Calculated properties

* Ti3NbCo8 (R3m): PBEsol density ρ 8.299 g cm⁻³, average nearest-neighbor distance 2.440 Å, unit-cell edge length a 4.644 Å, length of lattice vector c 22.75 Å, average distance from the Nb site to its 16 nearest neighbors 2.761 Å